Formula	Space group	Case	Theory	Remark	Average electron effective mass [m0]
ordered Mg₀.₂Zn₀.₈O	R3m, #160	+4.5% biaxial strain in the (0001) plane	LDA	-	0.13
half-Heusler GeHfPt	F4̄3m, #216	-	PBE	doubtful	0.26
ordered MoS₀.₂₅Se₁.₇₅	P3m1, #156	-0.8% biaxial strain in the (0001) plane	optB88-vdW	-	0.57
Mg₂Sb₂Sr	P3̄m1, #164	-	PBEsol+D3(BJ)	-	0.30